When the (100) surface plane of Zr₃Ge₂ (#127) is calculated with r²SCAN, the specific surface energy is 1.92 J/m2.
We ran r²SCAN on the (114) surface plane of Mg₂ZrCu (#139) and found that its specific surface energy is 1.43 J/m2.
We ran r2SCAN+rVV10 on the (11-3) surface plane of PbLaSe₃ (#14) (remark: perhaps lowered by a distortion) and found that its specific surface energy is 0.23 J/m2.
We ran r²SCAN on the (201) surface plane of SrCaPb (#62) and found that its specific surface energy is 0.70 J/m2.
When the (331) surface plane of Cd₃BeS₄ (#215) is calculated with r2SCAN+rVV10, the specific surface energy is 0.75 J/m2.
We ran r²SCAN on the (321) surface plane of La₄Rh₃ (#220) and found that its specific surface energy is 0.93 J/m2.
When the (10-14) surface plane of Sc₅N₄ (#166) is calculated with r²SCAN, the specific surface energy is 1.83 J/m2.
When the (331) surface of Ru2TiSi (Fm-3m) is calculated with r²SCAN, the specific surface energy is 3.00 J/m2.
We ran vdW-DF3-opt2 on the (0001) surface plane of InSb₂Te₄ (#166) and found that its specific surface energy is 0.22 J/m2.
We ran r²SCAN on the (100) surface plane of SrLa₂O₄ (#227) (remark: may be polar) and found that its specific surface energy is 1.12 J/m2.
We ran r2SCAN+rVV10 on the (101) surface plane of AlTeI (#14) and found that its specific surface energy is 0.22 J/m2.
We ran r²SCAN on the (221) surface plane of Ti₂IrB₂ (#58) and found that its specific surface energy is 2.61 J/m2.
When the (100) surface plane of HfZr₃BN₃ (#221) is calculated with r²SCAN, the specific surface energy is 1.55 J/m2.
When the (110) surface plane of Ag₂InBO₄ (#82) is calculated with r²SCAN, the specific surface energy is 0.86 J/m2.
When the (20-1) surface plane of Zr₈C₂N₃ (#12) is calculated with r²SCAN, the specific surface energy is 2.15 J/m2.
When the (210) surface plane of La₈GaAl₇O₂₄ (#221) is calculated with r²SCAN (remark: may be polar), the specific surface energy is 2.05 J/m2.